Simulation summary

Formula; Space group; System; Theory; Remark; Result
ZrV₃C₄ (zirconium vanadium carbide); R3̄m; neutral C monovacancy (v_C) (next to 3 V and 3 Zr), 32-atom simulation cell; DFT-r2SCAN; -; "average outward relaxation of the first-neighbor shell around the defect 0.076 Å; maximum host-atom displacement Δr_max 0.130 Å"
HfOsAs (hafnium osmium arsenide); P6̄2m; (101̄0) surface plane, thickness t = 16.9 Å; DFT-r2SCAN; -; E_vac − E_F 3.93 eV
Cd4S3Te; Cm; (010) surface, 6.4 Å film; vdW-DF3-opt1; -; computed smallest direct gap 1.699 eV
Ta2AuAl; P4mm; (110) surface, 8.0 Å film; WC; -; DOS within ~0.2 eV of E_F 0.783 states/eV per atom
Be₂HgZnTe₄ (beryllium mercury zinc telluride); P3m1; (112̄0) surface plane, thickness t = 4.2 Å; DFT-PBEsol; -; computed band-gap energy 2.48 eV
HfTaGe (hafnium tantalum germanide); P4/nmm; -; DFT-PBEsol; -; lowest Γ-point phonon frequency excluding acoustic modes (imaginary reported as negative) 90.94 cm-1
MgHgSn₂As₄ (magnesium mercury tin arsenide); I4̄; -; MN15; -; "computed largest eigenvalue gap in the neighborhood of the Fermi level 1.323 eV; computed gap between the highest occupied and lowest unoccupied levels 1.323 eV"
La₃CrAlS₇ (lanthanum chromium aluminum sulfide); P6₃; -; DFT-PBEsol; doubtful: the moment doesn't fit the electron count, so bands are partly filled on this k-mesh; maximum spin magnetic moment on a single atom 3.112 μ_B
NaSrCuF₆ (sodium strontium copper fluoride); P312; -; DFT-r2SCAN; -; "length of lattice vector a 5.436 Å; c 5.064 Å"
Sr₄Al₃Ga₃ intermetallic; Amm2; -; PET-OMAD-S (machine-learned potential); -; enthalpy of formation -0.34 eV per atom
Hf₃CSb; Cmcm; B incorporated on the C sublattice (B_C), sublattice concentration 1/6; DFT-r2SCAN; -; "length of lattice vector a 3.541 Å; lattice parameter b 11.45 Å; c 8.930 Å; average nearest-neighbor distance at the 6-coordinate dopant site 2.352 Å; volumetric strain based on volume per atom 0.711 %"
Mo₃S₃Br; R3̄; neutral Mo monovacancy (V_Mo), 28-site supercell, all Δμ = 0 relative to the elemental phases; DFT (LDA); doubtful: it includes the strain energy of another functional's geometry; ΔE_f 2.64 eV
Sc₁₄Hf₁₄Ir₁₉Pd₂ intermetallic; P1; closely spaced dopants; DFT-r2SCAN; -; DOS within ~0.4 eV of E_F 0.362 states/eV per atom
CaCu₂Si (calcium copper silicide); P6₃/mmc; -; DFT-PBEsol; -; average volume per atom 17.4 Å³/atom
HfNb₂P (hafnium niobium phosphide); Cmcm; -; DFT-PBEsol; -; enthalpy of formation -0.83 eV per atom
Co₆Ga₅Al intermetallic; Cmmm; (010) surface plane, thickness t = 12.0 Å; DFT-r2SCAN; -; specific surface energy 1.66 J m⁻²
InAlTe₃ (indium aluminum telluride); P2₁/c; (010) surface plane, thickness t = 12.2 Å; HSE12+SOC; -; computed smallest direct gap 1.644 eV
Sc₂GaAlN₄ (scandium gallium aluminum nitride); I4̄; neutral Al monovacancy (V_Al), 32-site supercell, all Δμ = 0 relative to the elemental phases; DFT-HSE06; doubtful: it includes the strain energy of another functional's geometry; ΔE_f 10.53 eV
NaC (sodium carbide); Immm; (010) surface plane, thickness t = 16.2 Å; DFT-PBEsol; -; specific surface energy 0.54 J m⁻²
Zr₂Si₂TeSe; P4mm; S incorporated on the Se sublattice (S_Se), 25% S doping; DFT-r2SCAN; -; "length of lattice vector a 3.623 Å; c 9.431 Å; average nearest-neighbor distance at the 4-coordinate dopant site 2.680 Å; volumetric strain based on volume per atom -1.317 %"
MgTl₂SiTe₄; I4̄2m; -; DFT-r2SCAN; -; average volume per atom 32.4 Å³/atom
NaCl-type HoSb (110); -; thickness t = 4.3 Å; PET-OMat-S (machine-learned potential); -; specific surface energy 0.87 J m⁻²
Sr₂Mg₅In₃ intermetallic; P4̄m2; neutral In on the Mg site (In_Mg) (site 4 of 4), 30-atom simulation cell; DFT-PBEsol; -; DOS within ~0.4 eV of E_F 0.485 states/eV per atom
In₃Al₂AsSb₄; Imm2; neutral Sb monovacancy (V_Sb) (site 3 of 4), 30-atom simulation cell; DFT (LDA); doubtful; "M_tot per cell 0.000 μ_B; maximum spin magnetic moment on a single atom 0.000 μ_B"